Calculated properties

Task: estimate the PBEsol on HSE06 geometries result for Cd on Ga's site next to interstitial F in wurtzite GaN (P63mc) (charge -1, spin 1/2, about C1 symmetry, nucleus: Ga with 4 N at 1.88 to 1.95 Å, 1.88 Å from the atom with the most spin) (remark: the isotropic part lacks core polarization).
Answer: isotropic hyperfine parameter a(⁶⁹Ga) -87.4 MHz and axial hyperfine coupling constant b of ⁶⁹Ga (with A∥ = a + 2b) 5.69 MHz